When MgO in the rock-salt structure (epitaxial (001) film at +2% misfit strain, I4/mmm symmetry, apc ≤ bpc, single-domain state at 0 K, strain held fixed) is calculated with r2SCAN+rVV10 with PBEsol's Born charges and ε∞ (remark: not checked against measurements; r2SCAN+rVV10 misses the rise in permittivity seen in real (Be,Mg)O films), the directionally averaged static relative permittivity εr is 10.7, the static out-of-plane permittivity is 8.08, the static κ along the a axis is 12.0, the static dielectric constant along b is 12.0 and the static relative permittivity along the c axis is 8.08.
When perovskite SrTiO3 with 2 N substituting for O and 1 O vacancy per 8 formula units (most stable configuration found, fully relaxed, P1 symmetry, pseudocubic a ≤ b ≤ c, clamped single-domain values at 0 K) is calculated with DFT (LDA) (remark: the same calculation in r2SCAN+rVV10 missed its lab check; functionals disagree on whether it's polar; the cell is polar, so this may be a frozen ferroelectric's response; omits the quantum motion that keeps real SrTiO3 non-polar), the directionally averaged static relative permittivity εr is 151, the static κ along the a axis is 123, the static dielectric constant along b is 193 and the static relative permittivity along the c axis is 136.
When monoclinic (P21/c) ZrO2 with Sc on 6.25% of the cation sites and compensating vacancies on 1.56% of the O sites (clamped to the polar phase's (111) plane at +1% biaxial strain, in its own lowest orientation, one quasi-random Zr30Sc2O63 cell) is calculated with r2SCAN+rVV10 (remark: not checked against measurements), the average low-frequency dielectric constant at constant strain is 21.0, the static κ normal to the film at fixed strain, with the long axis about 55° and the 2-fold axis about 55° off the film normal and the normal in the obtuse angle is 22.2, the direction-averaged optical permittivity is 5.01, the ε_min^S (static, smallest principal value) is 19.2, the middle principal static relative permittivity at fixed strain is 21.4 and the largest principal static relative permittivity ε^S is 22.5.
We ran DFT-PBEsol on the tetragonal (P42/nmc) phase of Hf0.5Zr0.5O2 doped with Y on 6.25% of cation sites, with 1.56% of the O sites vacant for charge compensation (film constrained in plane to the (001) net of the polar phase, biaxially strained by -3%, own lowest-energy orientation, alloy modeled by one Hf15Zr15Y2O63 SQS) (remark: the same calculation in r2SCAN+rVV10 missed its lab check) and found that its average low-frequency dielectric constant at constant strain is 40.1, its static dielectric constant ε33 along the film normal (fixed strain, 4-fold axis along the normal) is 20.7, its ε_min^S (static, smallest principal value) is 20.7, its middle principal static relative permittivity at fixed strain is 44.9 and its largest principal static relative permittivity ε^S is 54.8.
When Y,Ta-codoped polar orthorhombic Hf0.5Zr0.5O2 (Pca2₁) with 12.5% Y and 12.5% Ta on the cation sites (σ = 0, single SQS configuration, Hf12Zr12Y4Ta4O64) is calculated with hybrid DFT (HSE06), the average low-frequency dielectric constant at constant strain is 24.2, the static dielectric constant along the long a axis at fixed strain is 20.6, the κ along b (static, fixed strain) is 26.5 and the εcc(0) at fixed strain, c being the polar axis is 25.6.
We ran DFT (LDA) on polar orthorhombic (Pca21) HfO2 with W on 12.5% of the cation sites and compensating vacancies on 6.25% of the cation sites (stress-free, one quasi-random Hf26W4O64 cell) and found that its average low-frequency dielectric constant at constant strain is 23.6, its static dielectric constant along the long a axis at fixed strain is 20.4, its κ along b (static, fixed strain) is 24.9 and its εcc(0) at fixed strain, c being the polar axis is 25.6.
We ran DFT-PBEsol on Sn-substituted Hf0.5Zr0.5O2 (monoclinic, P21/c) with a Sn cation fraction of 6.25% (film constrained in plane to the (001) net of the polar phase, biaxially strained by -2%, own lowest-energy orientation, alloy modeled by one Hf15Zr15Sn2O64 SQS) (remark: not checked against measurements) and found that its average low-frequency dielectric constant at constant strain is 18.4, its static relative permittivity perpendicular to the film plane, strain held fixed, long axis along the normal and twofold axis lying in the plane is 15.7, its direction-averaged optical permittivity is 5.15, its ε_min^S (static, smallest principal value) is 15.4, its middle principal static relative permittivity at fixed strain is 19.4 and its largest principal static relative permittivity ε^S is 20.5.
When the tetragonal (P42/nmc) phase of ZrO2 doped with La on 12.5% of cation sites, with 3.12% of the O sites vacant for charge compensation (film constrained in plane to the (111) net of the polar phase, biaxially strained by -2%, own lowest-energy orientation, alloy modeled by one Zr28La4O62 SQS) is calculated with DFT (r2SCAN) (remark: the same calculation in r2SCAN+rVV10 missed its lab check; the tetragonal cell is distorted, and is tetragonal only on average), the average low-frequency dielectric constant at constant strain is 35.5, the strain-clamped static relative permittivity normal to the film, c axis at about 55° to the normal is 42.4, the ε_min^S (static, smallest principal value) is 22.8, the middle principal static relative permittivity at fixed strain is 32.5 and the largest principal static relative permittivity ε^S is 51.1.
When rutile-phase TiO2 containing 2 Al in place of Ti and 1 vacant O site per 16 formula units (lowest arrangement found, (110) film at 0% biaxial strain, space group Fmm2, the ideal rutile cell's axes a ≤ b, single domain at 0 K and fixed strain) is calculated with DFT (LDA) (remark: the same calculation in r2SCAN+rVV10 missed its lab check; functionals disagree on whether it's polar; for one orientation of the dopants; the cell is polar, so this may be a frozen ferroelectric's response; undoped rutile TiO2 comes out much too soft), the directionally averaged static relative permittivity εr is 199, the static out-of-plane permittivity is 102, the static κ along the a axis is 81.3, the static dielectric constant along b is 81.3 and the static relative permittivity along the c axis is 434.
When Hf0.5Zr0.5O2 in the monoclinic P21/c phase with cation-site fractions of 3.12% Al and 3.12% Ga and a compensating O-site vacancy fraction of 1.56% (σ = 0, single SQS configuration, Hf15Zr15AlGaO63) is calculated with DFT (LDA), the average low-frequency dielectric constant at constant strain is 18.3, the ε_min^S (static, smallest principal value) is 15.3, the middle principal static relative permittivity at fixed strain is 19.1 and the largest principal static relative permittivity ε^S is 20.5.
When Hf0.75Zr0.25O2 (T phase, P42/nmc symmetry) (σ = 0, single SQS configuration, Hf24Zr8O64) is calculated with hybrid DFT (HSE06) (remark: the same calculation in r2SCAN+rVV10 missed its lab check; functionals disagree widely), the average low-frequency dielectric constant at constant strain is 71.1, the ε_min^S (static, smallest principal value) is 17.5, the middle principal static relative permittivity at fixed strain is 97.8 and the largest principal static relative permittivity ε^S is 98.0.
When the perovskite modification of PbTiO3 ((001) film at +3% biaxial strain, space group Pmc21, pseudocubic axes a ≤ b, single domain at 0 K and fixed strain) is calculated with r2SCAN+rVV10 with PBEsol's Born charges and ε∞ (remark: this method missed its lab check; functionals give different space groups; the cell is polar, so this may be a frozen ferroelectric's response), the directionally averaged static relative permittivity εr is 103, the static out-of-plane permittivity is 90.6, the static κ along the a axis is 109, the static dielectric constant along b is 109 and the static relative permittivity along the c axis is 90.6.